Computed values

copper(II) iodate (Cu(IO₃)₂) (P2₁/m) / r2SCAN+rVV10 / electron effective mass m*: 3.30 m₀
BaPb2Te3 (Immm) / r2SCAN+rVV10 / electron effective mass m*: 0.19 m₀
Ag₂H₆IrLi (P3̄m1) / r2SCAN / electron effective mass m*: 0.52 m₀
LiCuTe (P4/nmm) / r2SCAN / electron effective mass m*: 0.29 m₀